{"formula": "CuIr4Ta3", "sg": "Pmmm, no. 47", "xc": "r²SCAN", "lowest zone-centre optic mode frequency (negative when imaginary) [cm⁻¹]": 69.45}
{"formula": "Ag7P", "sg": "Fm-3m", "xc": "GFN1-xTB (tight binding)", "G_Hill [GPa]": 23.40, "isotropic Young's modulus in the Voigt–Reuss–Hill (VRH) scheme [GPa]": 66.01, "C11 [GPa]": 142.3, "C12 [GPa]": 113.9, "C44 [GPa]": 32.62, "polycrystalline Poisson's ratio ν (Hill average)": 0.411}
{"formula": "GeSbSe3", "sg": "R3m, no. 160", "xc": "rVV10", "lowest zone-centre optic mode frequency (negative when imaginary) [cm⁻¹]": 38.92}
{"formula": "Au2P2TeSe3", "sg": "P1, no. 1", "xc": "BEEF-vdW", "density of states within about 0.2 eV of the Fermi energy [states/eV per atom]": 0.218}
{"formula": "W3TaSe4Te4", "sg": "Pmm2", "xc": "r2SCAN+rVV10", "mass per unit volume [g/cm^3]": 9.104, "nearest-neighbor distance averaged over all atoms [Å]": 2.601, "lattice constant a [Å]": 3.460, "b lattice parameter [Å]": 13.69, "lattice parameter c [Å]": 6.002, "average nearest-neighbor distance at the 6-coordinate Ta site [Å]": 2.645}
{"formula": "Sn2Pb2In4Rb3K", "sg": "I4mm, no. 107", "xc": "r²SCAN", "highest phonon frequency at q = 0 for the cell used in the calculation [cm⁻¹]": 137.2, "ΔH_mix relative to Rb2In2PbSn (P4mm) and K2In2PbSn (P4mm) [meV atom⁻¹]": 1.097}
{"formula": "ZnAuPdZr", "sg": "F-43m, no. 216", "xc": "HSEsol", "density of states within about 0.2 eV of the Fermi energy [states/eV per atom]": 0.511, "mean carrier speed at the Fermi energy [10⁵ m/s]": 6.043}
{"formula": "Be2TeO", "sg": "Cm, no. 8", "xc": "PBEsol", "bulk modulus B [GPa]": 52}
{"formula": "Cr7Ge", "sg": "Pm-3, no. 200", "case": "-0.5% biaxial strain in the (001) plane", "xc": "PBEsol", "remark": "without LO-TO splitting", "highest Γ-point phonon frequency [cm⁻¹]": 333}
{"formula": "AlPd2V", "sg": "Fm-3m, no. 225", "xc": "SevenNet-0 (machine-learned potential)", "remark": "not the ground state", "mean atomic volume [Å³ per atom]": 14.9}
{"formula": "GaAl3SbAs3", "sg": "P3m1", "xc": "PBEsol", "lowest zone-centre optic mode frequency (negative when imaginary) [cm⁻¹]": 44.61}
{"formula": "RuSrTeO6", "sg": "P312, no. 149", "case": "-2.4% uniaxial strain along [0001], other dimensions held", "xc": "MACE-MPA-0+D3(BJ) (machine-learned potential)", "remark": "without LO-TO splitting", "highest Γ-point phonon frequency [cm⁻¹]": 614}
{"formula": "ZnMg3O4", "sg": "Cmmm, no. 65", "case": "+2% biaxial strain in the (001) plane, other dimensions held", "xc": "PBEsol", "E_strained − E_unstrained [meV atom⁻¹]": 8.783, "mean in-plane stress (negative in compression) [GPa]": 7.527}
{"formula": "NaCl", "sg": "Cmcm, no. 63", "xc": "r2SCAN+rVV10", "calculated direct band gap [eV]": 5.412, "experiment": "NaCl (Fm-3m): band gap 9.0 eV (approximate value)"}
{"formula": "Zn3PdRh2", "sg": "P4/mmm, no. 123", "case": "+1% biaxial strain in the (100) plane, other dimensions held", "xc": "r²SCAN", "lowest zone-centre optic mode frequency (negative when imaginary) [cm⁻¹]": 99.78}
{"formula": "Mg2CaBa", "sg": "C2/m, no. 12", "xc": "PBEsol", "lattice constant a [Å]": 8.310, "b lattice parameter [Å]": 8.318, "lattice parameter c [Å]": 3.987, "mass per unit volume [g/cm^3]": 2.724, "nearest-neighbor distance averaged over all atoms [Å]": 3.551, "mean bond length at the Ba site for 14-fold coordination [Å]": 3.787}